| Crystal | Symmetry | System | Method | Calculated band-gap energy [eV] |
|---|---|---|---|---|
| TiTaCo | Fmmm, orthorhombic | +4.5% (010) biaxial strain, out-of-plane dimension fixed | r2SCAN | 0.00 |
| Au₃NbSeTe₃ | R3m, rhombohedral | - | HSE06 | 1.54 |